First-principles data

Calculations on TiNbC₂ (R3̄m) with GGA-PBEsol yield a G of 212 GPa and an E of 512 GPa.
Calculations on RbGd₂CuSe₄ (Cmcm) with HSE06 hybrid DFT yield a computed Eg^dir of 1.87 eV.
With r2SCAN meta-GGA, we obtain for a neutral La vacancy defect in La₂ZrSe₅ (Pnma) (La-rich growth conditions) an E_form of 7.28 eV.
With r2SCAN meta-GGA, we obtain for NaCuSn3 (I4mm) a cell volume per atom of 25.1 Å³ per atom.
Calculations on a Cl interstitial in Zr₅O₂N (C2/c) with DFT-LDA (remark: with one O atom pushed out of its site) yield a Cl–host binding energy for a single guest atom of 0.44 eV and a volume change on inserting one Cl atom of 11.8 Å³.
With r2SCAN meta-GGA, we obtain for β-tellurium trioxide a ρ_calc of 6.36 g cm⁻³, an energy relative to competing phases of -58 meV atom⁻¹ and a cohesive energy (E_coh) of 3.63 eV per atom. In experiments on it, the density is 5.07 g/cm³.
With r2SCAN meta-GGA, we obtain for Pd₆SnSb (P4/mmm) a G of 53 GPa and an E of 144 GPa.
With r2SCAN meta-GGA, we obtain for NbPt₆Cd (P4/mmm) a ρ_calc of 18.05 g cm⁻³, an energy relative to competing phases of -57 meV atom⁻¹, a cohesive energy (E_coh) of 5.76 eV per atom and a DOS at the Fermi level of 0.50 per eV per atom.
Calculations on a (301)-oriented surface of antimonselite (antimony selenide) with r2SCAN+rVV10 yield a γ_surf of 0.26 J m⁻².
With r2SCAN meta-GGA, we obtain for a (201̄)-oriented surface of Cu₂Al₂TeSe₃ (C2) a γ_surf of 0.43 J m⁻².
With a fit to the RPA's screening (on r2SCAN's bands), we obtain for double perovskite calcium orthotellurate an inverse screening length μ of 1.44 Å⁻¹.
With GGA-PBEsol, we obtain for GaPb₂Sb (I4̄2d) a computed band gap of 0.00 eV.
Calculations on a (121)-oriented surface of Hf₃Cu₄Si₄ (Immm) with RPBE (remark: on (121), next to Hf and Si) yield a dissociative adsorption barrier of gas-phase H₂ (RPBE) of 0.21 eV, a ΔE‡(H₂* dissociation, RPBE) of 0.46 eV and a RPBE transition-state energy for H₂ dissociation of 0.21 eV.
Calculations on Ga₄GeSb₂Te (I4̄) with the study of doping limits (r2SCAN, against HSE06's band edges) yield a p-type doping limit above the VBM of -0.02 eV and an n-type pinning energy below the CBM of 0.50 eV.
With r2SCAN+rVV10, we obtain for LiEu₂Al (P4/mmm) a maximum magnetic moment on an individual atom of 6.95 Bohr magnetons, a magnetic polarization J of 0.00 T, a spin polarization ratio at the Fermi energy (absolute value) of 0.00 % and an energy of the lowest non-ferromagnetic order relative to the ferromagnetic state of -61 meV per magnetic atom.
Calculations on Bi₄O₄Se₃ (Amm2) with HSEsol yield a computed Eg^dir of 1.58 eV, a ρ_calc of 8.97 g cm⁻³ and an energy relative to competing phases of 52 meV atom⁻¹.